- 4H-SiC, Mg_Si–C_i center, Si(k) site, total magnetization 0 μ_B (q = 0) and 1 μ_B (q = -1): HISS (remark: such values missed their lab check) vertical optical emission energy, conduction band to defect, charge 0 before capture 0.78 eV, optical ionization energy (vertical) for electron detrapping from charge -1 2.39 eV, E_em for hole capture at q = -1 (vertical, if radiative) 1.29 eV, vertical hole photoionization energy of the defect in charge state 0 2.90 eV